Simulation summary

bare TiN(100), reaction C2H5S* → C2H5* + S* at a full inhibitor layer of diethyl sulfide (bound by Et2S → C2H5S* + C2H5*; 2.2 per nm²), 1.78 nm² cell; r²SCAN+rVV10 (remark: the reference surface relaxed to a lower form); transition-state Bader charge of the reacting Ti atom 1.88 e; transition-state Bader charge of the reacting S atom -0.80 e; transition-state Bader charge of the reacting C atom -0.16 e